According to r²SCAN, Ti4AuInC2 (P-6m2) (remark: doubtful) has an ab-plane electron-phonon resistivity at 300 K of 47.16 μΩ-cm, a ρ_ph(300 K) along c of 153.0 μΩ-cm, an electron-phonon interaction constant lambda of 1.974 and a mean free path l_e of conduction electrons at 300 K of 4.067 nm.